DFT results

1. TiSi (space group Pnma), iodine trapped by the silicon vacancy, I with 7 Ti and 3 Si neighbors: RPBE on rescaled r2SCAN geometries (remark: not checked against measurements; the lowest interstitial has a host atom off its site, which may take a high barrier to reach; in the undisturbed crystal it would dissolve less, bind to vacancies much more strongly and perhaps move faster; the small cell strains the interstitial, raising its energy) binding energy of interstitial iodine to the vacancy excluding ZPE (positive for attraction) 6.02 eV, I–vacancy binding energy (relative to interstitial I, positive for attraction, with r2SCAN ZPE correction) 6.02 eV
2. TiC (space group Fm$\bar{3}$m), iodine trapped by the titanium vacancy, I adjacent to 6 C: r2SCAN+rVV10 on rescaled r2SCAN geometries (remark: not checked against measurements; the small cell strains the interstitial, raising its energy; the lone vacancy reconstructs, with host C displaced off the lattice sites) binding energy of interstitial iodine to the vacancy excluding ZPE (positive for attraction) 6.26 eV, I–vacancy binding energy (relative to interstitial I, positive for attraction, with r2SCAN ZPE correction) 6.28 eV
3. RhAl (space group Pm$\bar{3}$m), iodine trapped by the rhodium vacancy, I with 8 Al and 6 Rh neighbors: PBEsol on rescaled r2SCAN geometries (remark: not checked against measurements; the small cell strains the interstitial, raising its energy) binding energy of interstitial iodine to the vacancy excluding ZPE (positive for attraction) 6.41 eV, I–vacancy binding energy (relative to interstitial I, positive for attraction, with r2SCAN ZPE correction) 6.42 eV
4. TiAl3 (space group I4/mmm), I trapped at a vacancy of Al, the lowest of the inequivalent Al sites, I next to 4 Ti and 8 Al: RPBE on rescaled r2SCAN geometries (remark: not checked against measurements; the lowest interstitial has a host atom off its site, which may take a high barrier to reach; a lower, broken-up form of the interstitial isn't counted; includes the vacancy's move to another kind of site) binding energy of interstitial iodine to the vacancy excluding ZPE (positive for attraction) 5.01 eV, I–vacancy binding energy (relative to interstitial I, positive for attraction, with r2SCAN ZPE correction) 5.01 eV